Crystal	System	Method	Remark	Adsorption energy before reaction, E(adsorbed) − E(separated) [eV]	Reaction energy relative to the separated reactants [eV]
adsorbate-free Al0.5Ga0.5N(10-10)	reaction Ga(CH3)3(g) → Ga(CH3)2* + CH3* (dissociative adsorption; Ga(CH3)2 goes to the N atom and CH3 to the Ga atom) at two bonded surface atoms (bare Ga and bare N), 1.27 nm² surface cell	r²SCAN+rVV10	not checked against measurements; one random arrangement of the alloy	-2.00	-2.71